We ran r²SCAN on Cl segregating to the (21-31) twin boundary of hexagonal close-packed Ru (solute on the Ru site 1.3 Å away from the interface plane, boundary area of 0.93 nm² per solute atom) (remark: this method missed its lab check) and found that its solute segregation energy, referenced to a substitutional site in bulk Ru (negative values favour segregation) is -1.74 eV.